{"formula": "H-terminated Ge(100)-(2×1) (one H per dimer atom)", "case": "etch step (*Ge)2GeF2 + HCl(g) → (*Ge)GeClF2 + *GeH (HCl breaking the Ge-Ge back bond; once the site has reacted with 1 HF), supercell cross-section 1.28 nm²", "xc": "transition-state theory on HSE06-D3(BJ)//r2SCAN+rVV10 with a ωB97M-V cluster correction", "remark": "r2SCAN+rVV10 missed its lab check on barriers", "log10 of the forward rate per vacant site (s⁻¹) from the gas at a reactant partial pressure of 1 Torr and 25 °C": -28.4, "log10 of the forward rate per vacant site (s⁻¹) from the gas at a reactant partial pressure of 1 Torr and 250 °C": -14.9, "log10 of the forward rate per vacant site (s⁻¹) from the gas at a reactant partial pressure of 1 Torr and 600 °C": -7.5, "base-10 logarithm of the first-order rate constant in s⁻¹ for reaction of the adsorbed reactant at 25 °C": -23.2, "base-10 logarithm of the first-order rate constant in s⁻¹ for reaction of the adsorbed reactant at 250 °C": -8.0, "base-10 logarithm of the first-order rate constant in s⁻¹ for reaction of the adsorbed reactant at 600 °C": 0.1}
{"formula": "GaF3(01-12), fivefold site", "case": "ligand transfer F* + SiCl2(CH3)2 → Cl* + SiFCl(CH3)2, which hands Cl to a top Ga atom (originally bonded to 5 F), 2.01 nm^2 surface supercell", "xc": "transition-state theory on HSE06-D3(BJ)//r2SCAN+rVV10", "remark": "r2SCAN+rVV10 missed its lab check on barriers", "base-10 logarithm of the forward rate per unoccupied site in s⁻¹, from the gas at 1 Torr, 250 °C": 3.9, "base-10 logarithm of the forward rate per unoccupied site in s⁻¹, from the gas at 1 Torr, 350 °C": 3.3, "log10 of the first-order rate constant in s⁻¹ for reaction of the adsorbed reactant at 150 °C": 6.4, "log10 of the first-order rate constant in s⁻¹ for reaction of the adsorbed reactant at 250 °C": 7.5, "log10 of the first-order rate constant in s⁻¹ for reaction of the adsorbed reactant at 350 °C": 8.3}